At the PBEsol on HSE06 geometries level, a defect pair of zirconium incorporated on the aluminum sublattice and zirconium incorporated on the aluminum sublattice (Zr_{Al}–Zr_{Al}) in α-alumina (space group No. 167) (charge -1, spin 1/2, about Ci symmetry) shows a sum of Al atomic spin populations of 0.04 electrons, a sum of O atomic spin populations of 0.31 electrons and a sum of Zr atomic spin populations of 0.65 electrons.